First-principles data

monoclinic NbTi2Mo2S10 in Cm, sheet, 2-layer / HSE06+D3(BJ) / E_vac − EF 6.19 eV